At the PBEsol level, Al2InGaTe4 [I222] shows a mean distance from Al to its 4 nearest neighbours of 3.002 Å.
At the r²SCAN level, Al3InP2As2 [P1] shows a mean distance from Al to its 4 nearest neighbours of 2.424 Å.